First-principles data

At the RPBE level, Ti diffusion along the coincidence interface of Cu(111) with Ru(0001) (matched at 13:12 surface cells, rotated by 16.1°, Ru strained by -2.7% and -2.7%) (remark: the same calculation in r2SCAN missed its lab check; an idealized interface) shows a migration energy of the Ti–vacancy pair on Cu sites along [1̄01] of 0.74 eV and a migration energy of the Ti–vacancy pair on Cu sites along [12̄1] of 0.74 eV.